{"compound": "Cr2ThGe2", "space_group": "I4/mmm, #139", "system": "7.5 GPa", "method": "PBEsol", "density of states within about 0.2 eV of the Fermi level [states/eV per atom]": 0.782, "largest spin moment on one atom [μB]": 2.078}
{"compound": "CuAu2Sb", "space_group": "P4/mmm, #123", "method": "PBEsol", "density of states within about 0.2 eV of the Fermi level [states/eV per atom]": 0.354, "mean Fermi velocity [10⁵ m/s]": 7.622}
{"compound": "Bi5InSr2", "space_group": "Cmmm, #65", "method": "HSE06", "density of states within about 0.2 eV of the Fermi level [states/eV per atom]": 0.420}
{"compound": "VTi2Si2C5", "space_group": "P3m1", "method": "AM05", "density of states within about 0.2 eV of the Fermi level [states/eV per atom]": 0.525, "largest spin moment on one atom [μB]": 0.000}
{"compound": "Os4Sr2GeP3", "space_group": "Amm2, #38", "method": "LDA", "density of states within about 0.2 eV of the Fermi level [states/eV per atom]": 0.395}
{"compound": "GdO2", "space_group": "Fm-3m, #225", "method": "PBEsol+U", "density of states within about 0.2 eV of the Fermi level [states/eV per atom]": 0.805, "mean Fermi velocity [10⁵ m/s]": 2.596, "spin polarisation near the Fermi level [%]": 99.80, "largest spin moment on one atom [μB]": 6.826, "energy relative to the C2/m structure [meV/atom]": 243.8}
{"compound": "Cu5Nb3Ti2", "space_group": "P4/mmm, #123", "method": "LDA", "density of states within about 0.2 eV of the Fermi level [states/eV per atom]": 1.009}
{"compound": "SnInIrCa", "space_group": "Cmc21, #36", "system": "2 GPa", "method": "PBEsol", "density of states within about 0.2 eV of the Fermi level [states/eV per atom]": 0.446, "shear modulus (Hill average) [GPa]": 42.47, "Young's modulus (Hill average) [GPa]": 110.7, "Poisson's ratio (Hill average)": 0.304, "longitudinal speed of sound in a polycrystal [km/s]": 4.075, "transverse speed of sound in a polycrystal [km/s]": 2.164}
{"compound": "AuRuTi4", "space_group": "P4/mmm, #123", "system": "uniaxial strain ε = +2.4% along [001]", "method": "PBEsol", "density of states within about 0.2 eV of the Fermi level [states/eV per atom]": 0.590, "uniaxial stress, positive in tension [GPa]": 2.797}
{"compound": "PtFe5Cr", "space_group": "R3m, #160", "system": "same cell size and shape as CrFe5Ni", "method": "r2SCAN", "remark": "doubtful", "density of states within about 0.2 eV of the Fermi level [states/eV per atom]": 0.913, "spin polarisation near the Fermi level [%]": -37.29, "largest spin moment on one atom [μB]": 3.001}
{"compound": "AgSc2CSn", "space_group": "P4/mmm", "method": "r2SCAN", "density of states within about 0.2 eV of the Fermi level [states/eV per atom]": 0.360}
{"compound": "Ga2NiIr2Zr3Mg", "space_group": "Amm2, #38", "method": "HSE03+SOC", "density of states within about 0.2 eV of the Fermi level [states/eV per atom]": 0.502}
{"compound": "Ga5Ni2RuTi2", "space_group": "P4/mmm, #123", "method": "r2SCAN", "density of states within about 0.2 eV of the Fermi level [states/eV per atom]": 0.477}
{"compound": "CdHgSe2", "space_group": "P4/mmm", "system": "on the lattice of CdHgS2", "method": "HSE06", "density of states within about 0.2 eV of the Fermi level [states/eV per atom]": 0.184, "mean Fermi velocity [10⁵ m/s]": 7.921}
{"compound": "TiSnSSe3", "space_group": "Cm", "system": "+2% biaxial strain in the (100) plane", "method": "r²SCAN+D3(BJ)", "density of states within about 0.2 eV of the Fermi level [states/eV per atom]": 0.226, "energy relative to the unstrained cell [meV/atom]": 5.371, "mean in-plane stress, positive in tension [GPa]": 1.961}
{"compound": "AlPd5", "space_group": "P4/mmm, #123", "method": "HISS", "density of states within about 0.2 eV of the Fermi level [states/eV per atom]": 0.562}
{"compound": "In3Co2Mn", "space_group": "P4/mmm, #123", "method": "rVV10", "density of states within about 0.2 eV of the Fermi level [states/eV per atom]": 0.739, "spin polarisation near the Fermi level [%]": -11.94, "largest spin moment on one atom [μB]": 3.139}
{"compound": "Cr2YSi2", "space_group": "I4/mmm, #139", "method": "r2SCAN", "density of states within about 0.2 eV of the Fermi level [states/eV per atom]": 0.404, "largest spin moment on one atom [μB]": 3.224}
{"compound": "PdTe5", "space_group": "C2/m, #12", "system": "(001) biaxial strain, ε = +1%", "method": "HSE06", "density of states within about 0.2 eV of the Fermi level [states/eV per atom]": 0.082}
{"compound": "Hf5Pt3", "space_group": "P4/mmm", "method": "BEEF-vdW", "density of states within about 0.2 eV of the Fermi level [states/eV per atom]": 0.669}
{"compound": "NiSrBaSbO6", "space_group": "F-43m, #216", "system": "+2% (001) biaxial strain, out-of-plane dimension fixed", "method": "PBEsol", "remark": "doubtful: the average over energy may be far from the value at the Fermi level itself, and can even change the other way", "density of states within about 0.2 eV of the Fermi level [states/eV per atom]": 0.253}
{"compound": "Pt2Cr", "space_group": "Immm, #71", "method": "r2SCAN", "remark": "not the ground state; doubtful", "density of states within about 0.2 eV of the Fermi level [states/eV per atom]": 0.840, "mean Fermi velocity [10⁵ m/s]": 3.749}
{"compound": "Sb", "space_group": "Im-3m, #229", "method": "GW (G₀W₀@PBE)", "density of states within about 0.2 eV of the Fermi level [states/eV per atom]": 0.609, "mean Fermi velocity [10⁵ m/s]": 14.56}
{"compound": "Ru2Si3", "space_group": "P-3m1, #164", "method": "MGGAC", "density of states within about 0.2 eV of the Fermi level [states/eV per atom]": 0.500}
{"compound": "SnCo2Cr", "space_group": "Fm-3m, #225", "system": "same cell size and shape as CrRh2Sn", "method": "PBEsol+SOC", "density of states within about 0.2 eV of the Fermi level [states/eV per atom]": 0.844, "largest spin moment on one atom [μB]": 2.490, "largest orbital moment on one atom, in size [μB]": 0.029}
{"compound": "MgRuIn", "space_group": "Amm2", "system": "-1.2% biaxial strain in the (001) plane", "method": "HSE06", "remark": "doubtful: the average over energy may be far from the value at the Fermi level itself, and can even change the other way", "density of states within about 0.2 eV of the Fermi level [states/eV per atom]": 0.286}
{"compound": "PtSeTe", "space_group": "P3m1", "method": "optB88-vdW", "density of states within about 0.2 eV of the Fermi level [states/eV per atom]": 0.321, "mean Fermi velocity [10⁵ m/s]": 4.702}
{"compound": "FeNbF6", "space_group": "Fm-3m", "system": "at 6 GPa", "method": "rVV10", "density of states within about 0.2 eV of the Fermi level [states/eV per atom]": 0.585, "spin polarisation near the Fermi level [%]": -100, "largest spin moment on one atom [μB]": 3.453}
{"compound": "Ag2NiAu", "space_group": "P4/mmm", "system": "at 4.5 GPa", "method": "LDA", "remark": "doubtful: the average over energy may be far from the value at the Fermi level itself, and can even change the other way", "density of states within about 0.2 eV of the Fermi level [states/eV per atom]": 0.559}
{"compound": "GaIn2P2As", "space_group": "Immm, #71", "system": "5 GPa", "method": "PBEsol", "density of states within about 0.2 eV of the Fermi level [states/eV per atom]": 0.484}
{"compound": "Ru3Co2Al5", "space_group": "P2/m", "method": "r2SCAN", "density of states within about 0.2 eV of the Fermi level [states/eV per atom]": 0.613}
{"compound": "YHgSTe", "space_group": "R-3m", "method": "rev-vdW-DF2", "density of states within about 0.2 eV of the Fermi level [states/eV per atom]": 0.666}